First-principles data

formula	space group	system	method	result
orthorhombic SrCa2Co3N3	Cmmm, No. 65	temperature: 300	Boltzmann equation in r2SCAN	mean width of the phonons, as a share of their frequency, in r2SCAN at 300 K 1.1 %; share of the lattice thermal conductivity that is tunnelling between modes at 300 K by the Boltzmann equation in r2SCAN 0.91 %
trigonal MgMn2Se2S	P3m1, No. 156	temperature: 300	Boltzmann equation in r2SCAN	mean width of the phonons, as a share of their frequency, in r2SCAN at 300 K 1.4 %; share of the lattice thermal conductivity that is tunnelling between modes at 300 K by the Boltzmann equation in r2SCAN 2.04 %
monoclinic CuVF5	C2/c, No. 15	temperature: 300	Boltzmann equation in r2SCAN	mean width of the phonons, as a share of their frequency, in r2SCAN at 300 K 4.3 %; share of the lattice thermal conductivity that is tunnelling between modes at 300 K by the Boltzmann equation in r2SCAN 19.16 %
LaZnSbO	P4/nmm	temperature: 300	Boltzmann equation in r2SCAN	mean width of the phonons, as a share of their frequency, in r2SCAN at 300 K 2.6 %; share of the lattice thermal conductivity that is tunnelling between modes at 300 K by the Boltzmann equation in r2SCAN 3.61 %
tetragonal yttrium oxide fluoride (YOF)	P4/n, No. 85	temperature: 300	Boltzmann equation in r2SCAN	mean width of the phonons, as a share of their frequency, in r2SCAN at 300 K 9.4 %
triclinic Ru5Os4Ga3Al3Si9	P-1, No. 2	temperature: 300	Boltzmann equation in r2SCAN	mean width of the phonons, as a share of their frequency, in r2SCAN at 300 K 1.1 %; share of the lattice thermal conductivity that is tunnelling between modes at 300 K by the Boltzmann equation in r2SCAN 8.63 %
monoclinic RbMoBr4	P21/c, No. 14	temperature: 300	Boltzmann equation in r2SCAN	mean width of the phonons, as a share of their frequency, in r2SCAN at 300 K 6.9 %; share of the lattice thermal conductivity that is tunnelling between modes in r2SCAN at 300 K 48 %
Ca3Ta2Nb2O8F2	P21/m	temperature: 300	Boltzmann equation in r2SCAN	mean width of the phonons, as a share of their frequency, in r2SCAN at 300 K 0.8 %; share of the lattice thermal conductivity that is tunnelling between modes at 300 K by the Boltzmann equation in r2SCAN 7.37 %
anti-La2O3-type trimagnesium dinitride	-	temperature: 300	Boltzmann equation in r2SCAN	mean width of the phonons, as a share of their frequency, in r2SCAN at 300 K 10.9 %
monoclinic MgCd2V2O8	P21/c, No. 14	temperature: 300	Boltzmann equation in r2SCAN	mean width of the phonons, as a share of their frequency, in r2SCAN at 300 K 7.0 %; share of the lattice thermal conductivity that is tunnelling between modes in r2SCAN at 300 K 62 %
BaMnO3	P63cm	temperature: 300	Boltzmann equation in r2SCAN	mean width of the phonons, as a share of their frequency, in r2SCAN at 300 K 2.4 %; share of the lattice thermal conductivity that is tunnelling between modes at 300 K by the Boltzmann equation in r2SCAN 6.26 %
orthorhombic Ge13Se3	Pmma, No. 51	temperature: 300	Boltzmann equation in r2SCAN	mean width of the phonons, as a share of their frequency, in r2SCAN at 300 K 0.8 %; share of the lattice thermal conductivity that is tunnelling between modes at 300 K by the Boltzmann equation in r2SCAN 3.74 %